crystal	space group	case	theory	remark	result
Mg$_2$ZnO$_3$	P4/nmm, no. 129	-	r2SCAN	-	directionally averaged lattice thermal conductivity κ$_L$ at 300 K 15.47 W m-1 K-1; 300 K lattice thermal conductivity (LTC) transverse to the c axis 17.74 W m-1 K-1; κ$_{ph}$ ∥ c at 300 K 10.94 W m-1 K-1; average lattice thermal conductivity of the isotopically pure crystal at 300 K 15.91 W m-1 K-1
K2SO3	P-3m1	-	r2SCAN	-	low-frequency dielectric constant 6.9
La2Y2PSbBi2	P2/m	-	r²SCAN+D3(BJ)	-	average volume per atom 31.0 Å³/atom
Sc$_2$InAl$_3$N$_6$	P$\bar{3}$m1, no. 164	ε$_{biax}$ = +1.6% in the (0001) plane	PBEsol	without LO-TO splitting	highest phonon wavenumber at q = 0 (without LO–TO splitting) 712 cm⁻¹